| Formula | Case | Theory | Remark | Calculated mean energy of the second-lowest minority-spin Ge p level in the gap (above the valence band edge) [eV] | Calculated bottom of the second-lowest minority-spin Ge p level in the gap (above the valence band edge) [eV] | Calculated top of the second-lowest minority-spin Ge p level in the gap (above the valence band edge) [eV] | Filling of the second-lowest minority-spin Ge p level in the gap [%] | Share on Ge of the second-lowest minority-spin Ge p level in the gap [%] |
|---|---|---|---|---|---|---|---|---|
| AlP:Ge (F-43m, N_Ge = 3.8×10²⁰ cm⁻³, 1.56% of P sites) | neutral dopant in a 3m configuration, repeated periodically, cell clamped at the dopant-free r2SCAN lattice, SO coupling ignored | r2SCAN | not checked against measurements; another form is close in energy, and other methods may prefer it; the valence band edge is ill-defined | 0.61 | 0.49 | 0.76 | 1.0 | 35 |